{"compound": "rhombohedral BiGaO2 (01-15)", "space_group": "R-3m", "method": "DFT-r2SCAN", "WF [eV]": 3.8}
{"compound": "tetragonal SiP (100)", "space_group": "P42/m", "method": "DFT-r2SCAN", "WF [eV]": 4.9}
{"compound": "cubic Mg3Hg (211)", "space_group": "Pm-3m", "method": "DFT-r2SCAN", "WF [eV]": 3.8}
{"compound": "tetragonal ZrCu (001)", "space_group": "P4/nmm", "method": "DFT-r2SCAN", "WF [eV]": 4.5}
{"compound": "orthorhombic HfNb4Mo (101)", "space_group": "Pmma", "method": "DFT-r2SCAN", "WF [eV]": 3.8}
{"compound": "Sc3SiS2", "space_group": "Immm", "system": "(150) surface", "method": "DFT-r2SCAN", "WF [eV]": 3.2}
{"compound": "Cu6Be2Si3", "space_group": "Ibam", "system": "(011) surface", "method": "DFT-r2SCAN", "WF [eV]": 4.8}
{"compound": "orthorhombic Ta5W2Mo2B2 (170)", "space_group": "Cmmm", "method": "DFT-r2SCAN", "WF [eV]": 4.5}
{"compound": "Mg2AgB3", "space_group": "Cmcm", "system": "(130) surface", "method": "DFT-r2SCAN", "WF [eV]": 4.3}
{"compound": "tetragonal Mn3Ni2Zn (110)", "space_group": "P4/mmm", "method": "DFT-r2SCAN", "WF [eV]": 4.5}
{"compound": "Ta4PtP", "space_group": "P4/mcc", "system": "(221) surface", "method": "DFT-r2SCAN", "WF [eV]": 4.2}
{"compound": "tetragonal Mg5PdSi (112)", "space_group": "P4/mmm", "method": "DFT-r2SCAN", "WF [eV]": 4.0}